Calculated properties

cubic ordered Ba0.5Sr0.5O [#227], (100) surface plane by r2SCAN -> ionization potential (IP) 3.48 eV
BaZnPF [P4/nmm], (102) surface by r2SCAN -> ionization potential (IP) 3.44 eV
tetragonal Mg4TeSe2S [#121], (102) surface plane by r2SCAN -> ionization potential (IP) 6.15 eV
tetragonal AlLaCaO4 [#107], (110) surface plane by r2SCAN -> ionization potential (IP) 5.72 eV
orthorhombic AlTeI [#58], (010) surface plane by r2SCAN -> ionization potential (IP) 6.24 eV
tetragonal PH4Br [#129], (100) surface plane by r2SCAN+rVV10 -> ionization potential (IP) 6.03 eV
rhombohedral HgAl2O7B2 [#155], (10-14) surface plane by r2SCAN -> ionization potential (IP) 7.70 eV
1T-HfS2 [P-3m1], (0001) surface by r2SCAN+rVV10 -> ionization potential (IP) 6.68 eV